Simulation summary

a rearranged form of amorphous InGaZnO4 with OH, after replacing 1.7 OH per nm² by Cl, 1.16 nm² cell
functional: HSE06//r2SCAN+rVV10
remark: one patch of a glass that a learned potential made
surface-modification-induced change in vacuum level relative to the electrostatic potential at the slab center: 0.65 eV

(0001)-oriented fluorinated wurtzite ZnO with 5.6 × 10¹⁴ bridging F/cm², after replacement of 3.7 × 10¹⁴ O/cm² with 2 F per O atom, 1.08 nm² supercell
functional: RPBE//r2SCAN+rVV10
remark: the polar slab has an unscreened field
surface-modification-induced change in vacuum level relative to the electrostatic potential at the slab center: 0.60 eV

H-terminated Si(110) (one H per top Si atom) with 2.4 H per nm² replaced by Br, 1.25 nm² supercell
functional: HSE06//r2SCAN+rVV10
remark: r2SCAN+rVV10 missed its lab check on level shifts
surface-modification-induced change in vacuum level relative to the electrostatic potential at the slab center: 0.49 eV

initially bare InP(110), after adsorbing 2.0 HF per nm², 1.47 nm² cell
functional: HSE06//r2SCAN+rVV10
remark: a rebuilt layer, which a real surface needn't reach; r2SCAN+rVV10 missed its lab check on level shifts
surface-modification-induced change in vacuum level relative to the electrostatic potential at the slab center: -0.15 eV